Simulation summary

Zr4Si2CN in No. 164 by hybrid DFT (HSE06) -> B_0 172 GPa
vanadium(II) sulfide in No. 187 by DFT (r2SCAN) -> B_0 177 GPa
B1 zinc monoselenide by DFT (PBEsol) -> B_0 84 GPa [observed: ZnSe (F-43m): bulk modulus = 59 GPa (polycrystal, 298 K)]
Ca6ZrSe8 in Fm-3m by PET-OMAD-S (machine-learned potential) -> B_0 44 GPa
CoNiGeSi3 in No. 160 by DFT (PBEsol) -> B_0 160 GPa
MgRh2 in No. 227 by hybrid DFT (HSE06) -> B_0 167 GPa
Ag2CdSnSTe3 in No. 8 by PET-OMat-S (machine-learned potential) -> B_0 38 GPa
TaFe4Pd in No. 216 by hybrid DFT (HSE06) -> B_0 161 GPa
CsLi2ScBr6 in No. 148 by PET-MAD-S 1.6 (machine-learned potential) -> B_0 14 GPa
LaNiCu2 in R3m by PET-OMat-S (machine-learned potential) -> B_0 79 GPa
BiSbSTeSe in No. 8 by SevenNet-0+D3(BJ) (machine-learned potential) -> B_0 42 GPa
Sc4In3N7 in No. 160 by DFT (PBEsol) -> B_0 199 GPa
TiCo2ZnGe2 in No. 164 by DFT (PBEsol) -> B_0 158 GPa
Sc2InYN4 in No. 65 by PET-OMAD-S (machine-learned potential) -> B_0 185 GPa
CsRbAuF6 in No. 8 by DFT (PBEsol) -> B_0 19 GPa
Ir2NiAg2 in No. 166 by DFT (PBEsol) -> B_0 217 GPa
Ca2Ga2Se5 in No. 164 by PET-MAD-S 1.6+D3(BJ) (machine-learned potential) -> B_0 37 GPa
MgScTi in No. 156 by HSE12 -> B_0 65 GPa
Ga5Al2PAs6 in No. 160 by PET-OMAD-S+D3(BJ) (machine-learned potential) -> B_0 73 GPa
ZnY2Sc in No. 123 by DFT (PBEsol) -> B_0 53 GPa
Mg3Ca in No. 225 by PET-OMAD-S (machine-learned potential) -> B_0 30 GPa
TiCo4Al3 in I4/mmm by PET-OMat-S (machine-learned potential) -> B_0 177 GPa
K4Na2Li2TeSe3 in Fmm2 by DFT (PBEsol) -> B_0 22 GPa
ZnIn2SnSb4 in I-42m by PET-OMat-S (machine-learned potential) -> B_0 37 GPa